Calculated properties

Crystal, Symmetry, Theory, Remark, Enthalpy of formation [eV/atom]
Pd₅PbSb, P4/mmm, DFT-HSE06, doubtful: it includes the strain energy of another functional's geometry, -0.6